At the HSE06 hybrid DFT level, MgHg3S4 (C2/m) (on the lattice of MgHg3Se4) shows a theoretical VBM–CBM gap of 1.51 eV. According to r²SCAN+D3(BJ), monoclinic SnZrSe₂Te₂ (Cm, No. 8) has a theoretical VBM–CBM gap of 0.00 eV. According to DFT (PBEsol), orthorhombic intermetallic Mo₃MnIr₄ (Cmmm, No. 65) has a theoretical VBM–CBM gap of 0.00 eV. At the WC level, cubic hafnium monosilicide (Fm3̄m, No. 225) shows a theoretical VBM–CBM gap of 0.00 eV.